Calculated properties

Task: estimate the optB88-vdW//rev-vdW-DF2 result for Ta(CH₃)₂ adspecies on the Al termination of Al₃Ta(110) (remark: the same calculation in rev-vdW-DF2 missed its lab check).
Answer: formation energy with Ta(s), CH₄(g) and H₂(g) as reference states 1.76 eV

Q: What does HSE06-D3(BJ)//r2SCAN+rVV10 give for the reaction O-H* + MoOCl4 → O-MoOCl3* + HCl at a full inhibitor layer of ethanol (bound by EtOH + OH* → C2H5O* + H2O; 3.4 per nm²), less one molecule per cell, on amorphous SiO2 with 4.1 OH per nm² (1.45 nm² cell) (remark: not checked against measurements; an unconfirmed saddle; one patch of a glass that a learned potential made; the slab has a lower form)?
A: The ETS − E(separated reactants) is -0.18 eV, the activation energy Ea referenced to the adsorbed state is 0.87 eV and the ΔETS = ETS(with inhibitor) − ETS(without inhibitor), best site on each surface is 0.23 eV.

Task: estimate the HSE06 result for the point defect Na_Ga in CuAu-ordered GaAlAs₂ (an ordered alloy).
Answer: dNN(Na–As) at q = 0 2.69 Å, off-center displacement of Na (charge state 0) 0.32 Å, dNN(Na–As) at q = -1 2.66 Å, off-center displacement of Na (charge state -1) 0.20 Å, dNN(Na–As) at q = -2 2.63 Å and off-center displacement of Na (charge state -2) 0.03 Å

Task: estimate the r2SCAN result for a Zn atom (bonded to 3 O; to 4 O without the defect; 3.97 Å from the defect) at interstitial H (charge -1; as a hydroxyl; nearest metals Ga at 2.3 Å, In at 2.4 Å, Ga at 2.4 Å, Ga at 2.6 Å and In at 3.0 Å) in amorphous InGaZnO₄ (a-InGaZnO₄) (remark: such values missed their lab check; a learned potential made the glass; metals trap two of the electrons, and in HSE06 such forms are almost never as stable as charge +1; includes a lasting rearrangement of the glass).
Answer: C_Q(⁶⁷Zn) -45.9 MHz and η (EFG) 0.74

Q: What does r2SCAN + Boltzmann transport with a constant mean free path give for Li₃Zn₂Sn₄ (P6₃/mmc, #194) (r2SCAN structure) (remark: this method missed its lab check)?
A: The apparent carrier conc. n_Hall at 295 K (from magnitude of avg. RH) is 0.511 ×10²² cm⁻³ and the 295 K Hall mobility per nm of MFP is 3.80 cm2/V·s.

Task: estimate the r2SCAN result for the C_Si-C_Si complex in β-trisilicon tetranitride (P6₃/m, #176) (charge +1, Cs symmetry, local vibrational mode: the 4th highest of 5, mainly a stretch of N-C, in a phonon gap) (remark: may lie within the host's longitudinal optical band).
Answer: squared amplitude of the normalised mass-weighted eigenvector on one N atom at a distance of 1.54 Å from the defect C 0.33, mode kinetic energy fraction on the defect C with the longer nearest-neighbor C–N distance 0.30, squared amplitude of the normalised mass-weighted eigenvector on one N atom at a distance of 1.52 Å from the defect C 0.05, squared amplitude of the normalised mass-weighted eigenvector on one N atom at a distance of 1.46 Å from the defect C 0.05 and tilt of the mode eigenvector away from the c axis at the defect C lying further from its nearest N neighbour 51 deg

Q: What does r2SCAN give for the Σ7 (111) twist grain boundary in fcc Ir (remark: this method missed its lab check)?
A: The interfacial energy of the grain boundary is 0.9 J m-2 and the V_exc per unit area is 0.14 Å.

Task: estimate the r2SCAN+rVV10 result for a substrate-free HfO₂ film with a thickness of 8 cation layers, cut parallel to the (101) plane of the polar Pca21 crystal (polar axis c, with 1 × (NH2⁻ added on the positive face and H⁺ added on the negative face) per 36 Å² cell) (remark: not checked against measurements).
Answer: ⟨q_Bader⟩ of cations in cation layer 7 (numbered from the surface that P points to) 2.66 e and ⟨q_Bader⟩ of cations in cation layer 8 (numbered from the surface that P points to) 2.60 e

Task: estimate the RPBE ΔSCF on r2SCAN+rVV10 geometries result for a surface Ru atom (bonded to 9 Ru, and to C of the adsorbate; 0.1 Å above the adsorbate-free surface's top heavy atom) beside intact adsorbed hexafluoroacetylacetone (enol) on clean Ru(0001) surface (coverage 0.99 per nm²) (remark: its lab check passed, but had no case like this).
Answer: BE(Ru 3d5/2) relative to the Fermi edge with single-line experimental calibration 279.63 eV and Ru 3d5/2 core-level shift with respect to the substrate line -0.36 eV

Q: What does scalar-relativistic r2SCAN give for a neutral Ti atom interacting with a neutral Cd atom in vacuum (lowest electronic state found)?
A: The energy of the highest occupied orbital at an internuclear distance of 1.3 Å is -3.79 eV, the energy of the highest occupied orbital at an internuclear distance of 1.4 Å is -3.54 eV, the energy of the highest occupied orbital at an internuclear distance of 1.5 Å is -3.89 eV, the energy of the highest occupied orbital at an internuclear distance of 1.6 Å is -3.83 eV, the energy of the highest occupied orbital at an internuclear distance of 1.8 Å is -3.77 eV and the energy of the highest occupied orbital at an internuclear distance of 2 Å is -3.77 eV.

Q: What does r2SCAN-D4//PBE0-D3(BJ) give for the gas-phase reaction La(iPr-amd)3 + H2O → La(OH)(iPr-amd)2 + HiPr-amd (iPr-amd: N,N'-diisopropylacetamidinato) (remark: not checked against measurements)?
A: The reaction enthalpy ΔHr at T = 298 K is 17.2 kJ mol⁻¹.

Task: estimate the optB88-vdW//r2SCAN+rVV10 result for the reaction [C5H14NSi]* + HfI4 → I* + [C5H14NSi]HfI3* at a full inhibitor layer of (dimethylamino)trimethylsilane (bound by SiMe3(NMe2) → SiC5H14N* + ½ H2; 2.0 per nm²) on clean W(110) surface (1.48 nm² cell) (remark: not checked against measurements; the top may be a constrained point on the way into the layer).
Answer: ETS − E(separated reactants) 0.66 eV and activation energy Ea referenced to the adsorbed state 1.29 eV

Q: What does r2SCAN give for Rh replacing Al at the coincidence interface of RhAl(110) with O-terminated α-quartz SiO₂(0001) (substituting on the most open Al site, one antisite atom per 1.25 nm², matched at 10:6 surface cells, rotated by 0°, SiO2 strained by 0.9% and -1.1%) (remark: not checked against measurements; an idealized interface, with no sites tried inside the SiO2; the partner has distorted)?
A: The impurity segregation energy with respect to a substitutional lattice site in bulk RhAl (negative if bound) is 0.67 eV.

Task: estimate the r2SCAN+rVV10//rev-vdW-DF2 result for the N₂H₄* + Br* → NH₂NH* + HBr* step on the (111) surface of Mo (remark: the same calculation in rev-vdW-DF2 missed its lab check).
Answer: Ea relative to separately adsorbed reactants 1.71 eV

Q: What does r2SCAN + a Boltzmann size-effect model give for Cu3Al (Pmmn) ((011) top surface, current along [100], single crystal with fully diffuse surfaces, with the a axis shorter than b) (remark: not checked against measurements; its bulk resistivity comes from a calculation that missed its lab check)?
A: The film resistivity ρ at t = 5 nm, T = 295 K is 10.3 μΩ·cm, the film resistivity ρ at t = 10 nm, T = 295 K is 7.04 μΩ·cm and the film resistivity ρ at t = 20 nm, T = 295 K is 5.27 μΩ·cm.

Task: estimate the ωB97X-D3(BJ) result for gaseous Si2H5(NiPr2)⁺ (doublet, cation of: (diisopropylamino)disilane).
Answer: Hirshfeld charge on each CH₃ group 0.11 e, Hirshfeld charge on each CH group 0.10 e, Hirshfeld charge on N -0.01 e, Hirshfeld fragment charge q(SiH₂) 0.25 e, Hirshfeld fragment charge q(SiH₃) 0.14 e and Hirshfeld spin per CH₃ unit 0.04

Q: What does ωB97M-V//ωB97X-D3(BJ) give for the gas-phase dissociative ionization e⁻ + RuEt(CO) → Ru(CO) + C2H5⁺ + 2 e⁻ (remark: not checked against measurements)?
A: The 0 K thermochemical limit for the reaction is 10.41 eV.

Task: estimate the rev-vdW-DF2//r2SCAN+rVV10 result for the reaction Mo(CO)5* + H2 → Mo(CO)4(H2)* + CO on TiN(111), with a full layer of O in the places of the next N, and H on one O in three, carrying the product of Mo(CO)6 → Mo(CO)5* + CO (0.93 nm² cell) (remark: not checked against measurements; the ligand could probably leave far faster unaided; the precursor's own reaction is doubtful; the saddle may be that of another motion).
Answer: activation energy Ea referenced to the adsorbed state 1.19 eV and ETS − E(separated reactants) 1.08 eV

Task: estimate the PBEsol ΔSCF on r2SCAN+rVV10 geometries result for an N atom (bonded to 3 H, and to Mg of the surface) of intact adsorbed NH3 on bare MgO(100) (coverage 0.71 per nm²).
Answer: EB(N 1s) (adsorbate-free surface E_vac = 0, calibrated to one experimental line) 405.22 eV

Q: What does optB88-vdW//rev-vdW-DF2 give for the loss of one H atom from adsorbed CHCHCHCHCH to the Ni(111) surface, leaving CHCHCCHCH* and H* (remark: the same calculation in rev-vdW-DF2 missed its lab check)?
A: The activation energy from the adsorbed reactant is 0.39 eV.

Q: What does r2SCAN on HSE06 geometries give for the Fᵢ-Au_Si complex in diamond cubic elemental silicon (Fd3̄m, #227) (charge 0, spin 1, about Cs symmetry, nucleus: F with 1 Si at 1.62 Å, part of the defect, 3.01 Å from the atom with the most spin) (remark: the ground state is unsure)?
A: The local spin population from Voronoi analysis is 0.024 electrons.

Q: What does scalar-relativistic CCSD(T) give for a neutral Se atom interacting with a neutral Cd atom in vacuum (lowest electronic state found, relative to the separate atoms) (remark: not checked against measurements)?
A: The interatomic potential energy U(r) at r = 2.4 Å is -0.732 eV.

Task: estimate the DD-r2SCAN result for the point defect Rhᵢ in 4H-carborundum (net spin 2 μB at charge +1 and 1 μB at charge 0, in a metastable form at charge +1).
Answer: E(1+/0) - E_VBM 0.99 eV and E_CBM - E(1+/0) 2.52 eV

Task: estimate the r2SCAN ΔSCF result for the Si_Al-Si_Al complex in corundum (aluminium oxide) (charge -2, atom: Si with 3 O at 1.64 Å and 1 Si at 2.17 Å, part of the defect) (remark: such values missed their lab check; the frozen core may make Si's shifts 10 to 20% too large).
Answer: ΔEB(Si 2p) relative to Si_Al (q = +1) -3.55 eV, initial-state contribution to the Si 2p core-level shift relative to substitutional Si on the Al site in charge state +1 -3.61 eV and final-state contribution to the Si 2p core-level shift relative to Si on the Al site in charge state +1 0.06 eV